Relaxed structures from a DFT study of these cases:
- the reaction Zr(NMe3)* + NMe3(g) → Zr(NMe3)2* at the added Zr atom (originally bonded to 6 F) on β-ZrF4(100) with one added ZrF4 unit
- the reaction Zr(NMe3)2* + 4 F* → ZrF4(NMe3)2(g) at the added Zr atom (originally bonded to 6 F) on β-ZrF4(100) with one added ZrF4 unit
- the reaction Zr* + 4 F* → ZrF4(g) at the added Zr atom (originally bonded to 6 F) on β-ZrF4(100) with one added ZrF4 unit
- the reaction Zr* + 4 F* + 2 NMe3(g) → ZrF4(NMe3)2(g) at the added Zr atom (originally bonded to 6 F) on β-ZrF4(100) with one added ZrF4 unit
- the etch reaction ZrF4(s) + 2 NMe3(g) → ZrF4(NMe3)2(g) of bulk ZrF4 (C2/c)
- the added Zr atom (originally bonded to 6 F) carrying 1 NMe3 on β-ZrF4(100) with one added ZrF4 unit
- the added Zr atom (originally bonded to 6 F) carrying 2 NMe3 on β-ZrF4(100) with one added ZrF4 unit

They can include metastable forms and reference structures, such as a clean host or a free molecule. Learned potentials proposed many of the starting structures, and made any amorphous part.

A slab (C6F132H18N2Zr33), relaxed in r2SCAN+rVV10 with the first 54 atoms held:
191
Lattice="12.5928 0 0 3.1541 12.1914 0 0 0 35" pbc="T T F"
F 8.293 0.229 6.013
F 3.203 1.425 6
F 3.574 6.325 6.014
F 11.076 7.521 6
F 10.513 4.226 6.604
F 6.764 6.041 6.618
F 5.794 10.322 6.604
F 14.638 12.137 6.617
F 1.495 4.386 6.896
F 9.369 10.482 6.896
F 5.878 0.895 7.079
F 13.751 6.991 7.079
F 4.005 3.724 7.285
F 11.879 9.819 7.285
Zr 4.113 1.719 7.613
Zr 2.83 5.574 7.57
Zr 11.987 7.815 7.613
Zr 10.704 11.67 7.57
F 10.845 2.102 8.087
F 6.126 8.197 8.088
F 8.74 5.354 8.188
F 4.021 11.45 8.188
F 11.486 5.972 8.32
F 6.767 12.068 8.32
F 4.787 5.819 8.4
F 12.66 11.915 8.4
Zr 11.532 0.152 8.48
Zr 10.416 4.125 8.471
Zr 6.812 6.248 8.48
Zr 5.697 10.221 8.471
F 7.436 0.999 9.049
F 2.662 2.151 9
F 2.717 7.094 9.049
F 10.536 8.247 9.001
F 0.376 1.393 9.327
F 5.309 2.244 9.284
F 8.855 3.015 9.265
F 12.305 3.808 9.312
F 6.688 4.335 9.289
F 8.249 7.488 9.327
F 13.182 8.34 9.285
F 4.135 9.111 9.265
F 7.586 9.904 9.312
F 14.561 10.431 9.289
F 2.225 4.56 9.396
F 10.1 10.656 9.396
F 10.72 0.757 10.428
Zr 7.088 2.545 10.386
Zr 1.327 2.974 10.4
F 10.132 5.055 10.414
F 6.001 6.853 10.428
Zr 2.369 8.641 10.386
Zr 9.201 9.069 10.4
F 5.413 11.15 10.414
F 14.089 7.052 11.443
F 9.705 7.291 11.437
F 6.197 0.982 11.464
F 1.836 1.191 11.457
F 8.64 1.629 11.48
F 3.099 3.351 11.49
F 5.61 3.493 11.541
F 8.031 4.034 11.471
F 3.931 7.749 11.511
F 10.985 9.418 11.463
F 3.315 10.145 11.477
F 8.66 10.753 11.516
F 12.286 2.457 11.564
F 13.414 4.631 11.573
F 7.554 8.559 11.554
F 13.507 9.587 11.553
Zr 9.384 5.39 12.331
F 7.491 6.177 12.329
F 12.224 0.098 12.365
Zr 10.608 1.47 12.359
F 10.296 3.486 12.368
Zr 5.893 7.56 12.371
F 5.581 9.594 12.413
Zr 4.668 11.483 12.351
F 12.996 11.786 12.748
F 5.082 5.7 12.796
F 11.393 5.68 12.761
F 6.673 11.804 12.777
F 10.584 11.302 12.998
F 12.472 7.892 13.133
Zr 12.173 9.928 13.139
F 4.632 1.792 13.212
Zr 4.302 3.809 13.166
F 2.681 5.172 13.204
Zr 13.388 5.999 13.198
Zr 8.695 12.077 13.163
F 9.396 6.768 13.92
F 2.22 7.408 13.897
F 1.492 0.615 13.989
F 9.285 1.798 13.958
F 2.618 2.801 13.979
F 6.28 3.635 14.009
F 8.668 4.354 14.027
F 4.634 7.935 14.047
F 7.123 7.922 14.038
F 10.557 9.003 14.022
F 8.387 10.149 13.979
F 6.911 1.195 14.067
F 11.799 1.864 14.082
F 13.057 4.057 14.074
F 14.021 9.751 14.128
F 3.895 10.403 14.078
F 11.947 10.93 15.049
F 4.858 0.162 15.141
Zr 0.974 2.305 15.125
Zr 7.845 2.758 15.132
F 4.192 4.475 15.116
F 12.736 6.327 15.12
Zr 8.881 8.391 15.113
Zr 3.078 8.792 15.135
F 9.65 3.149 16.097
F 3.566 6.954 16.14
F 10.546 7.587 16.096
F 0.193 0.684 16.236
F 2.636 1.398 16.211
F 6.05 2.291 16.201
F 1.93 3.798 16.232
F 14.031 8.203 16.204
F 9.699 10.049 16.183
F 8.27 0.988 16.268
F 8.15 6.819 16.264
F 7.354 9.186 16.262
F 15.07 10.397 16.439
F 12.178 3.092 16.487
F 7.452 4.289 16.467
F 4.691 9.205 16.479
Zr 4.529 1.191 17.014
Zr 3.351 5.11 17.045
F 12.109 9.392 16.996
Zr 11.176 11.21 16.969
F 5.407 5.478 17.198
Zr 12.387 7.282 17.212
F 14.071 5.927 17.306
F 6.86 11.484 17.311
F 6.277 0.072 17.427
F 4.055 3.172 17.419
F 11.548 5.423 17.483
F 13.099 11.744 17.631
Zr 6.137 9.677 17.947
Zr 15.173 11.8 17.897
Zr 10.709 3.454 17.952
Zr 7.334 5.82 17.956
F 6.209 7.623 18.039
F 4.513 11.217 18.059
F 9.2 4.87 18.156
F 11.758 1.514 18.434
F 9.309 2.296 18.581
F 10.809 7.782 18.611
F 10.616 10.453 18.727
F 13.328 7.814 18.772
F 8.041 9.626 18.776
F 4.414 1.182 18.91
F 3.42 5.277 18.921
F 8.433 7.106 19.068
F 6.776 4.824 19.463
F 11.5 3.823 19.642
F 14.929 11.049 19.605
F 5.49 9.521 19.714
H 6.464 0.202 19.847
H 11.774 6.064 20.102
Zr 9.639 8.789 20.093
H 7.422 11.563 20.186
H 9.517 5.303 20.36
H 10.961 11.853 20.886
C 9.903 12.11 20.854
F 11.259 9.336 20.972
C 11.757 6.466 21.108
H 12.421 7.323 21.17
C 7.672 11.292 21.206
F 8.195 8.427 21.316
N 9.104 10.946 21.287
C 9.482 5.711 21.362
H 6.558 0.768 21.519
N 10.381 6.878 21.453
H 7.073 10.443 21.524
H 8.465 6.016 21.595
H 12.09 5.678 21.792
H 7.462 12.158 21.844
H 9.809 4.937 22.065
C 9.418 10.704 22.711
H 10.477 10.489 22.819
C 10.389 7.318 22.864
H 11.061 8.164 22.978
H 8.825 9.869 23.076
H 9.381 7.593 23.165
H 9.171 11.598 23.295
H 10.739 6.496 23.497

A slab (C6F132H18N2Zr33), relaxed in r2SCAN+rVV10 with the first 54 atoms held:
191
Lattice="12.5928 0 0 3.1541 12.1914 0 0 0 35" pbc="T T F"
F 8.293 0.229 6.013
F 3.203 1.425 6
F 3.574 6.325 6.014
F 11.076 7.521 6
F 10.513 4.226 6.604
F 6.764 6.041 6.618
F 5.794 10.322 6.604
F 14.638 12.137 6.617
F 1.495 4.386 6.896
F 9.369 10.482 6.896
F 5.878 0.895 7.079
F 13.751 6.991 7.079
F 4.005 3.724 7.285
F 11.879 9.819 7.285
Zr 4.113 1.719 7.613
Zr 2.83 5.574 7.57
Zr 11.987 7.815 7.613
Zr 10.704 11.67 7.57
F 10.845 2.102 8.087
F 6.126 8.197 8.088
F 8.74 5.354 8.188
F 4.021 11.45 8.188
F 11.486 5.972 8.32
F 6.767 12.068 8.32
F 4.787 5.819 8.4
F 12.66 11.915 8.4
Zr 11.532 0.152 8.48
Zr 10.416 4.125 8.471
Zr 6.812 6.248 8.48
Zr 5.697 10.221 8.471
F 7.436 0.999 9.049
F 2.662 2.151 9
F 2.717 7.094 9.049
F 10.536 8.247 9.001
F 0.376 1.393 9.327
F 5.309 2.244 9.284
F 8.855 3.015 9.265
F 12.305 3.808 9.312
F 6.688 4.335 9.289
F 8.249 7.488 9.327
F 13.182 8.34 9.285
F 4.135 9.111 9.265
F 7.586 9.904 9.312
F 14.561 10.431 9.289
F 2.225 4.56 9.396
F 10.1 10.656 9.396
F 10.72 0.757 10.428
Zr 7.088 2.545 10.386
Zr 1.327 2.974 10.4
F 10.132 5.055 10.414
F 6.001 6.853 10.428
Zr 2.369 8.641 10.386
Zr 9.201 9.069 10.4
F 5.413 11.15 10.414
F 6.209 0.955 11.447
F 1.83 1.188 11.446
F 8.642 1.644 11.484
F 3.093 3.324 11.487
F 8.03 4.057 11.459
F 13.375 4.645 11.53
F 14.074 7.058 11.451
F 9.708 7.296 11.452
F 3.921 7.741 11.493
F 10.98 9.448 11.474
F 3.309 10.151 11.462
F 12.285 2.456 11.564
F 5.627 3.478 11.559
F 7.559 8.559 11.564
F 13.496 9.569 11.554
F 8.686 10.735 11.554
Zr 9.381 5.393 12.345
Zr 4.664 11.489 12.343
F 12.214 0.097 12.373
Zr 10.608 1.467 12.37
F 10.297 3.491 12.38
F 7.493 6.196 12.363
Zr 5.892 7.56 12.367
F 5.57 9.583 12.396
F 5.092 5.688 12.746
F 11.386 5.69 12.778
F 6.67 11.782 12.774
F 12.97 11.776 12.755
F 2.683 5.166 13.077
F 10.57 11.294 13.143
F 4.598 1.785 13.151
Zr 4.299 3.817 13.165
Zr 13.396 5.974 13.158
F 12.488 7.886 13.195
Zr 12.166 9.911 13.158
Zr 8.682 12.092 13.171
F 1.516 0.655 13.967
F 6.883 1.283 13.981
F 9.291 1.79 13.961
F 13.099 4.033 14.03
F 8.624 4.326 14.011
F 9.37 6.746 13.972
F 2.202 7.318 13.978
F 4.58 7.88 13.982
F 10.488 8.948 13.966
F 14.114 9.739 14.048
F 8.333 10.172 14.044
F 3.898 10.43 14.028
F 11.813 1.874 14.081
F 2.676 2.831 14.064
F 6.196 3.66 14.1
F 7.088 7.959 14.09
F 4.868 0.209 15.141
Zr 0.988 2.307 15.147
Zr 7.831 2.739 15.138
F 4.103 4.647 15.066
F 12.758 6.247 15.106
Zr 8.854 8.431 15.136
Zr 3.083 8.805 15.091
F 12.048 10.652 15.105
F 9.627 3.103 16.115
F 4.909 9.305 16.066
F 0.208 0.653 16.187
F 8.214 0.906 16.153
F 10.561 7.629 16.167
F 13.902 8.301 16.165
F 9.775 10.031 16.194
F 2.626 1.418 16.262
F 6.087 2.24 16.276
F 1.893 3.883 16.267
F 8.197 6.811 16.284
F 3.54 7.093 16.258
F 12.182 3.048 16.488
F 7.482 4.283 16.461
F 7.467 9.185 16.471
F 2.71 10.256 16.55
Zr 3.376 5.14 17.037
F 5.42 5.476 17.05
Zr 11.239 11.223 17.037
F 13.336 11.8 17.031
Zr 4.533 1.141 17.08
Zr 12.376 7.209 17.05
F 11.434 5.383 17.156
F 6.836 11.436 17.315
F 4.062 3.183 17.375
F 14.103 6.064 17.414
F 12.017 9.33 17.412
F 9.407 12.154 17.473
Zr 5.878 9.65 17.847
Zr 7.307 5.809 17.919
F 6.196 7.583 17.917
Zr 15.171 11.835 17.873
Zr 10.703 3.507 17.952
F 9.197 4.969 18.207
F 4.553 11.413 18.161
F 11.732 1.537 18.448
F 9.304 2.399 18.641
F 4.291 9.026 18.729
F 3.539 5.326 18.906
F 12.226 7.226 18.928
F 11.595 11.591 18.853
F 4.395 1.15 18.961
F 9.634 9.385 19.098
F 6.619 4.679 19.278
F 8.177 7.064 19.312
F 11.637 4.015 19.516
F 7.019 9.557 19.467
F 14.656 11.024 19.497
H 11.851 9.676 20.108
H 5.681 7.1 20.393
H 10.188 11.559 20.505
Zr 8.747 8.699 20.717
H 7.477 5.521 21.089
C 11.837 9.463 21.171
H 11.964 8.394 21.326
H 5.443 8.593 21.322
C 5.699 7.537 21.389
F 9.803 7.31 21.531
C 10.354 11.343 21.556
N 10.543 9.888 21.748
H 12.655 10.009 21.653
F 7.882 10.021 21.836
H 11.251 11.88 21.883
H 4.947 7.022 21.998
N 7.038 7.387 21.99
C 7.376 5.95 22.078
H 9.495 11.67 22.135
H 6.58 5.417 22.611
H 8.316 5.836 22.61
C 10.556 9.604 23.194
C 6.988 7.906 23.371
H 10.73 8.541 23.352
H 6.646 8.936 23.371
H 9.6 9.896 23.628
H 11.356 10.175 23.678
H 7.985 7.857 23.811
H 6.31 7.29 23.973

A slab (C6F132H18N2Zr33), relaxed in r2SCAN+rVV10 with the first 54 atoms held:
191
Lattice="12.5928 0 0 3.1541 12.1914 0 0 0 35" pbc="T T F"
F 8.293 0.229 6.013
F 3.203 1.425 6
F 3.574 6.325 6.014
F 11.076 7.521 6
F 10.513 4.226 6.604
F 6.764 6.041 6.618
F 5.794 10.322 6.604
F 14.638 12.137 6.617
F 1.495 4.386 6.896
F 9.369 10.482 6.896
F 5.878 0.895 7.079
F 13.751 6.991 7.079
F 4.005 3.724 7.285
F 11.879 9.819 7.285
Zr 4.113 1.719 7.613
Zr 2.83 5.574 7.57
Zr 11.987 7.815 7.613
Zr 10.704 11.67 7.57
F 10.845 2.102 8.087
F 6.126 8.197 8.088
F 8.74 5.354 8.188
F 4.021 11.45 8.188
F 11.486 5.972 8.32
F 6.767 12.068 8.32
F 4.787 5.819 8.4
F 12.66 11.915 8.4
Zr 11.532 0.152 8.48
Zr 10.416 4.125 8.471
Zr 6.812 6.248 8.48
Zr 5.697 10.221 8.471
F 7.436 0.999 9.049
F 2.662 2.151 9
F 2.717 7.094 9.049
F 10.536 8.247 9.001
F 0.376 1.393 9.327
F 5.309 2.244 9.284
F 8.855 3.015 9.265
F 12.305 3.808 9.312
F 6.688 4.335 9.289
F 8.249 7.488 9.327
F 13.182 8.34 9.285
F 4.135 9.111 9.265
F 7.586 9.904 9.312
F 14.561 10.431 9.289
F 2.225 4.56 9.396
F 10.1 10.656 9.396
F 10.72 0.757 10.428
Zr 7.088 2.545 10.386
Zr 1.327 2.974 10.4
F 10.132 5.055 10.414
F 6.001 6.853 10.428
Zr 2.369 8.641 10.386
Zr 9.201 9.069 10.4
F 5.413 11.15 10.414
F 6.208 0.954 11.445
F 1.829 1.187 11.446
F 8.642 1.643 11.484
F 3.093 3.323 11.488
F 8.03 4.057 11.46
F 13.375 4.645 11.529
F 14.073 7.058 11.451
F 9.708 7.296 11.451
F 3.92 7.741 11.494
F 10.981 9.45 11.474
F 3.31 10.151 11.463
F 12.284 2.456 11.564
F 5.628 3.478 11.56
F 7.558 8.559 11.563
F 13.497 9.569 11.554
F 8.687 10.735 11.554
Zr 9.381 5.392 12.346
Zr 4.664 11.489 12.344
F 12.213 0.097 12.375
Zr 10.608 1.467 12.37
F 10.298 3.492 12.381
F 7.493 6.196 12.362
Zr 5.892 7.56 12.366
F 5.569 9.583 12.395
F 5.092 5.689 12.746
F 11.387 5.691 12.775
F 6.67 11.783 12.773
F 12.969 11.776 12.755
F 2.683 5.165 13.075
F 10.569 11.294 13.147
F 4.597 1.786 13.15
Zr 4.3 3.817 13.166
Zr 13.396 5.974 13.157
F 12.49 7.887 13.199
Zr 12.166 9.911 13.16
Zr 8.682 12.093 13.17
F 1.517 0.657 13.965
F 6.883 1.289 13.974
F 9.292 1.79 13.962
F 13.1 4.032 14.028
F 8.624 4.324 14.012
F 9.372 6.745 13.971
F 2.203 7.316 13.978
F 4.58 7.879 13.984
F 10.484 8.946 13.959
F 14.119 9.74 14.046
F 8.329 10.173 14.041
F 3.903 10.43 14.033
F 11.813 1.875 14.08
F 2.676 2.832 14.065
F 6.195 3.661 14.104
F 7.087 7.96 14.086
F 4.872 0.211 15.139
Zr 0.988 2.307 15.146
Zr 7.83 2.736 15.139
F 4.103 4.65 15.066
F 12.756 6.245 15.104
Zr 8.853 8.433 15.132
Zr 3.083 8.804 15.091
F 12.046 10.642 15.106
F 8.208 0.895 16.147
F 9.625 3.095 16.12
F 4.908 9.298 16.077
F 0.206 0.652 16.184
F 10.559 7.633 16.17
F 13.898 8.299 16.16
F 9.772 10.034 16.185
F 2.627 1.419 16.26
F 6.089 2.238 16.277
F 1.894 3.884 16.267
F 8.193 6.808 16.27
F 3.538 7.093 16.261
F 12.183 3.046 16.489
F 7.481 4.281 16.466
F 7.47 9.179 16.473
F 2.711 10.247 16.556
Zr 3.376 5.14 17.037
Zr 12.375 7.207 17.048
Zr 11.234 11.217 17.045
F 13.338 11.796 17.018
Zr 4.532 1.14 17.079
F 5.421 5.475 17.056
F 11.432 5.382 17.153
F 6.832 11.436 17.301
F 4.064 3.182 17.373
F 14.101 6.064 17.415
F 12.024 9.332 17.415
F 9.402 12.151 17.479
Zr 7.314 5.818 17.913
F 6.192 7.584 17.923
Zr 5.883 9.653 17.851
Zr 15.167 11.835 17.868
Zr 10.703 3.507 17.954
F 9.198 4.968 18.208
F 4.55 11.413 18.154
F 11.728 1.536 18.447
F 9.304 2.404 18.651
F 4.318 9.037 18.775
F 11.611 11.628 18.848
F 3.531 5.318 18.907
F 12.217 7.224 18.925
F 4.381 1.147 18.96
F 9.692 9.455 19.052
F 6.627 4.722 19.299
F 8.221 7.104 19.262
F 7.067 9.569 19.442
F 11.64 4.015 19.516
F 14.651 11.02 19.49
H 11.93 9.727 20.08
H 5.743 7.145 20.421
H 10.272 11.608 20.534
Zr 8.817 8.733 20.667
H 7.537 5.552 21.07
C 11.914 9.482 21.136
H 12.036 8.409 21.26
F 9.887 7.329 21.436
C 5.788 7.576 21.419
H 5.533 8.633 21.365
H 12.734 10.011 21.634
C 10.441 11.358 21.576
N 10.621 9.897 21.723
F 7.962 10.053 21.794
H 11.342 11.878 21.917
H 5.05 7.06 22.044
N 7.142 7.419 21.984
C 7.476 5.982 22.062
H 9.586 11.673 22.168
H 6.699 5.453 22.625
H 8.436 5.863 22.558
C 10.633 9.57 23.161
H 10.804 8.503 23.288
C 7.13 7.936 23.367
H 6.804 8.971 23.377
H 9.678 9.853 23.602
H 11.433 10.125 23.662
H 8.135 7.868 23.786
H 6.455 7.329 23.982

A slab (C6F132H18N2Zr33), relaxed in r2SCAN+rVV10 with the first 54 atoms held:
191
Lattice="12.5928 0 0 3.1541 12.1914 0 0 0 35" pbc="T T F"
F 8.293 0.229 6.013
F 3.203 1.425 6
F 3.574 6.325 6.014
F 11.076 7.521 6
F 10.513 4.226 6.604
F 6.764 6.041 6.618
F 5.794 10.322 6.604
F 14.638 12.137 6.617
F 1.495 4.386 6.896
F 9.369 10.482 6.896
F 5.878 0.895 7.079
F 13.751 6.991 7.079
F 4.005 3.724 7.285
F 11.879 9.819 7.285
Zr 4.113 1.719 7.613
Zr 2.83 5.574 7.57
Zr 11.987 7.815 7.613
Zr 10.704 11.67 7.57
F 10.845 2.102 8.087
F 6.126 8.197 8.088
F 8.74 5.354 8.188
F 4.021 11.45 8.188
F 11.486 5.972 8.32
F 6.767 12.068 8.32
F 4.787 5.819 8.4
F 12.66 11.915 8.4
Zr 11.532 0.152 8.48
Zr 10.416 4.125 8.471
Zr 6.812 6.248 8.48
Zr 5.697 10.221 8.471
F 7.436 0.999 9.049
F 2.662 2.151 9
F 2.717 7.094 9.049
F 10.536 8.247 9.001
F 0.376 1.393 9.327
F 5.309 2.244 9.284
F 8.855 3.015 9.265
F 12.305 3.808 9.312
F 6.688 4.335 9.289
F 8.249 7.488 9.327
F 13.182 8.34 9.285
F 4.135 9.111 9.265
F 7.586 9.904 9.312
F 14.561 10.431 9.289
F 2.225 4.56 9.396
F 10.1 10.656 9.396
F 10.72 0.757 10.428
Zr 7.088 2.545 10.386
Zr 1.327 2.974 10.4
F 10.132 5.055 10.414
F 6.001 6.853 10.428
Zr 2.369 8.641 10.386
Zr 9.201 9.069 10.4
F 5.413 11.15 10.414
F 6.207 0.944 11.414
F 1.822 1.184 11.438
F 14.05 7.056 11.433
F 8.639 1.641 11.498
F 3.083 3.326 11.499
F 8.035 4.048 11.471
F 13.37 4.652 11.512
F 9.704 7.289 11.458
F 3.91 7.732 11.503
F 10.99 9.467 11.455
F 3.311 10.144 11.475
F 8.688 10.736 11.547
F 12.28 2.452 11.561
F 5.637 3.487 11.565
F 7.56 8.555 11.561
F 13.501 9.552 11.564
Zr 4.663 11.49 12.342
F 12.207 0.084 12.381
Zr 10.602 1.459 12.372
F 10.297 3.485 12.392
Zr 9.38 5.382 12.36
F 7.49 6.182 12.364
Zr 5.889 7.559 12.357
F 5.567 9.579 12.378
F 5.089 5.696 12.749
F 6.663 11.791 12.748
F 11.391 5.692 12.777
F 12.956 11.774 12.763
F 4.581 1.791 13.091
F 2.684 5.163 13.073
Zr 13.405 5.978 13.132
Zr 8.676 12.106 13.145
Zr 4.309 3.824 13.178
Zr 12.154 9.91 13.178
F 10.56 11.31 13.178
F 12.485 7.89 13.251
F 10.39 8.936 13.827
F 1.519 0.685 13.944
F 6.872 1.34 13.906
F 2.231 7.34 13.914
F 9.308 1.77 14.009
F 13.113 4.012 13.976
F 9.363 6.706 13.982
F 4.613 7.896 14.011
F 14.158 9.769 14.016
F 8.265 10.21 14.017
F 11.804 1.875 14.062
F 2.718 2.846 14.114
F 6.173 3.66 14.144
F 8.644 4.264 14.062
F 7.089 7.955 14.06
F 3.972 10.436 14.075
F 4.849 0.282 15.098
Zr 0.974 2.323 15.126
F 4.108 4.702 15.075
F 12.823 6.203 15.093
Zr 8.837 8.466 15.078
Zr 3.082 8.807 15.07
F 12.013 10.479 15.128
Zr 7.818 2.672 15.168
F 8.062 0.706 16.068
F 12.759 0.656 16.143
F 10.599 7.712 16.086
F 13.899 8.27 16.095
F 9.714 10.072 16.094
F 8.224 6.847 16.248
F 3.501 7.07 16.247
F 2.561 1.457 16.266
F 6.111 2.241 16.319
F 1.857 3.928 16.265
F 4.824 9.218 16.263
F 9.51 2.859 16.356
F 12.141 3.053 16.422
F 7.43 9.182 16.412
F 7.478 4.313 16.46
F 15.233 10.247 16.511
Zr 4.485 1.157 17.036
Zr 3.352 5.149 17.037
F 11.387 5.379 16.996
Zr 12.37 7.196 16.993
F 13.251 11.728 17.017
F 5.423 5.523 17.135
Zr 11.144 11.119 17.196
F 6.738 11.478 17.164
F 4.076 3.206 17.301
F 12.135 9.309 17.443
F 14.079 6.095 17.473
F 9.264 12.155 17.511
Zr 15.095 11.84 17.799
Zr 7.351 5.867 17.869
Zr 5.956 9.709 17.907
Zr 10.759 3.566 17.976
F 6.279 7.631 18.036
F 9.239 5.038 18.129
F 4.467 11.342 18.072
F 11.633 1.548 18.369
F 10.034 9.9 18.698
F 11.975 7.135 18.84
F 11.553 12.043 18.807
F 4.129 1.177 18.899
F 3.489 5.245 18.913
F 9.501 2.739 19.146
F 8.536 7.292 19.066
F 7.524 9.824 19.158
F 12.01 4.106 19.298
F 4.785 9.211 19.318
F 6.798 4.911 19.409
F 14.636 11.04 19.446
H 9.315 12.098 19.839
H 9.946 5.539 20.282
Zr 9.193 8.862 20.359
H 7.818 11.791 20.744
H 11.475 11.288 20.758
C 8.877 12.025 20.828
F 11.027 8.721 20.887
H 7.69 5.799 21.079
H 11.289 6.382 21.068
C 10.328 5.903 21.23
H 5.833 0.798 21.335
F 7.697 8.957 21.571
N 9.558 10.962 21.595
C 10.993 11.305 21.727
N 9.364 6.871 21.789
H 10.446 5.052 21.911
C 8.076 6.186 22.014
H 7.931 0.118 22.156
H 7.361 6.884 22.442
H 11.477 10.583 22.379
H 8.225 5.344 22.7
H 7.915 10.753 22.907
H 10.817 7.834 22.978
C 8.982 10.95 22.954
C 9.859 7.333 23.099
H 9.157 11.923 23.427
H 9.127 8.011 23.537
H 9.467 10.181 23.552
H 9.985 6.475 23.77

A slab (C6F132H18N2Zr33), relaxed in r2SCAN+rVV10 with the first 54 atoms held:
191
Lattice="12.5928 0 0 3.1541 12.1914 0 0 0 35" pbc="T T F"
F 8.293 0.229 6.013
F 3.203 1.425 6
F 3.574 6.325 6.014
F 11.076 7.521 6
F 10.513 4.226 6.604
F 6.764 6.041 6.618
F 5.794 10.322 6.604
F 14.638 12.137 6.617
F 1.495 4.386 6.896
F 9.369 10.482 6.896
F 5.878 0.895 7.079
F 13.751 6.991 7.079
F 4.005 3.724 7.285
F 11.879 9.819 7.285
Zr 4.113 1.719 7.613
Zr 2.83 5.574 7.57
Zr 11.987 7.815 7.613
Zr 10.704 11.67 7.57
F 10.845 2.102 8.087
F 6.126 8.197 8.088
F 8.74 5.354 8.188
F 4.021 11.45 8.188
F 11.486 5.972 8.32
F 6.767 12.068 8.32
F 4.787 5.819 8.4
F 12.66 11.915 8.4
Zr 11.532 0.152 8.48
Zr 10.416 4.125 8.471
Zr 6.812 6.248 8.48
Zr 5.697 10.221 8.471
F 7.436 0.999 9.049
F 2.662 2.151 9
F 2.717 7.094 9.049
F 10.536 8.247 9.001
F 0.376 1.393 9.327
F 5.309 2.244 9.284
F 8.855 3.015 9.265
F 12.305 3.808 9.312
F 6.688 4.335 9.289
F 8.249 7.488 9.327
F 13.182 8.34 9.285
F 4.135 9.111 9.265
F 7.586 9.904 9.312
F 14.561 10.431 9.289
F 2.225 4.56 9.396
F 10.1 10.656 9.396
F 10.72 0.757 10.428
Zr 7.088 2.545 10.386
Zr 1.327 2.974 10.4
F 10.132 5.055 10.414
F 6.001 6.853 10.428
Zr 2.369 8.641 10.386
Zr 9.201 9.069 10.4
F 5.413 11.15 10.414
F 14.103 7.029 11.428
F 9.701 7.276 11.433
F 3.318 10.167 11.438
F 6.174 0.978 11.457
F 1.838 1.201 11.469
F 8.632 1.642 11.497
F 3.103 3.355 11.493
F 8.022 4.058 11.459
F 3.931 7.754 11.488
F 10.973 9.385 11.463
F 8.622 10.748 11.511
F 12.279 2.468 11.559
F 5.612 3.461 11.563
F 13.418 4.626 11.589
F 7.562 8.548 11.562
F 13.521 9.582 11.563
Zr 9.385 5.395 12.332
F 12.224 0.115 12.36
Zr 10.615 1.468 12.364
F 10.279 3.481 12.374
F 7.492 6.19 12.378
Zr 5.892 7.559 12.376
F 5.584 9.596 12.408
Zr 4.665 11.485 12.35
F 12.989 11.786 12.705
F 5.09 5.671 12.765
F 11.388 5.653 12.79
F 6.67 11.795 12.821
F 10.562 11.27 12.919
F 12.443 7.874 13.046
Zr 12.17 9.925 13.129
Zr 4.29 3.804 13.178
F 2.697 5.195 13.211
Zr 13.395 6.012 13.183
Zr 8.697 12.066 13.16
F 4.628 1.783 13.274
F 9.412 6.802 13.925
F 2.168 7.428 13.909
F 1.468 0.595 14.028
F 6.961 1.194 13.998
F 9.326 1.795 13.993
F 2.577 2.823 13.973
F 6.27 3.64 14.029
F 8.639 4.37 14.021
F 4.59 7.876 13.965
F 8.447 10.102 13.993
F 3.807 10.393 13.966
F 11.834 1.88 14.093
F 7.104 7.973 14.079
F 10.643 8.988 14.15
F 13.084 4.135 14.153
F 13.927 9.747 14.2
F 11.865 11.092 14.929
Zr 7.833 2.743 15.1
F 4.203 4.472 15.143
F 12.666 6.444 15.126
Zr 3.116 8.818 15.146
F 4.98 0.076 15.159
Zr 0.975 2.299 15.178
Zr 8.885 8.384 15.15
F 9.606 3.277 16.081
F 3.592 6.923 16.114
F 4.909 9.233 16.087
F 2.734 1.425 16.153
F 6.034 2.194 16.155
F 8.046 6.74 16.178
F 10.457 7.512 16.229
F 8.252 1.08 16.306
F 1.947 3.783 16.302
F 14.124 8.19 16.252
F 9.746 10.015 16.273
F 0.318 0.732 16.439
F 2.683 10.373 16.444
F 12.165 3.139 16.468
F 7.363 4.196 16.538
F 7.467 9.138 16.47
F 12.143 9.366 16.706
Zr 11.273 11.258 16.872
Zr 4.549 1.093 17.062
Zr 3.361 5.093 17.06
Zr 12.431 7.301 17.099
F 13.234 11.797 17.102
F 6.796 11.435 17.246
F 5.407 5.65 17.284
F 14.089 5.951 17.335
F 4.136 3.161 17.436
F 11.611 5.466 17.434
F 9.517 12.162 17.521
Zr 10.653 3.58 17.941
Zr 7.343 5.729 17.902
Zr 5.985 9.554 17.926
Zr 15.143 11.837 18.027
F 11.16 1.561 18.148
F 4.457 10.969 18.14
F 9.297 5.327 18.16
F 7.044 7.649 18.436
F 4.576 8.393 18.548
F 8.992 2.879 18.623
F 11.235 7.988 18.639
F 13.572 7.976 18.705
F 11.493 10.664 18.779
F 4.471 1.088 18.945
F 3.422 5.217 18.941
F 14.106 10.413 19.031
F 11.56 3.876 19.576
F 6.938 5.056 19.614
H 9.128 8.579 19.564
F 6.752 10.057 19.592
F 12.599 0.232 19.725
H 9.379 10.913 19.817
H 2.907 7.416 20.036
Zr 12.502 9.162 20.15
H 3.414 9.667 20.318
C 9.298 8.443 20.628
H 9.718 7.454 20.805
C 9.656 10.807 20.862
C 2.511 7.356 21.044
H 1.744 6.586 21.092
F 12.133 7.53 21.095
N 10.247 9.471 21.102
H 10.377 11.576 21.131
H 8.342 8.547 21.151
C 2.989 9.692 21.317
F 12.675 10.688 21.313
N 14.526 8.663 21.428
H 15.166 10.676 21.517
H 8.748 10.923 21.462
H 3.327 7.099 21.728
H 3.786 9.475 22.037
C 10.403 9.312 22.565
H 10.805 8.326 22.786
C 14.116 8.597 22.847
H 11.073 10.082 22.942
H 13.378 7.81 22.979
H 9.427 9.418 23.05
H 13.7 9.557 23.149
H 2.398 8.376 23.468
